crystal  symmetry  case  experiment  functional  remark  result
BO3Rh  R-3c, #167  -  a = 4.615, c = 14.349 Å (calcite)  r2SCAN  -  a-axis length 4.657 Å; unit-cell parameter c 14.43 Å
Ti2Rh  I4/mmm  -  -  r²SCAN+D3(BJ)-ATM  -  average DOS within approximately ±0.2 eV of the Fermi level 0.425 states/eV per atom; average Fermi velocity 4.379 10⁵ m/s
CsO8P2Ta  C2/m, #12  Ge atom occupying a P lattice site (Ge_P), 1 in every 6 substituted  -  HSE06  -  calculated max. energy gap near EF 2.911 eV; calculated energy of the lowest unoccupied state relative to the highest occupied state 2.240 eV; total magnetic moment per cell 1 μB; maximum atom-resolved spin moment 0.801 μB
CCr2O  Cmcm, #63  -  -  HSE06  -  calculated Eg 0.00 eV
CoCu3  P-6m2, #187  (11-20) surface, 5.0 Å slab  -  PBEsol  -  mean NN distance 2.383 Å; distance between the top and bottom atomic planes of the slab 3.620 Å; minimum distance between any two atoms 2.282 Å
HfZr2S3Te3  P1  sheet, 2 layers  -  LDA  -  E_vac − EF 5.35 eV
ordered Cu2SiSe2.5S0.5  Cm, #8  -  -  HSE06  -  hole conductivity effective mass (directional harmonic mean) 0.647 mₑ; energy of mixing ΔE_mix (reference states: Cu2SiS3 and Cu2SiSe3, both in space group Cmc21) 8.721 meV per atom
monoclinic AsFeO4  P2_1/c, #14  (010) surface, 12.2 Å slab  -  r²SCAN+rVV10  not the ground state  calculated Eg 1.60 eV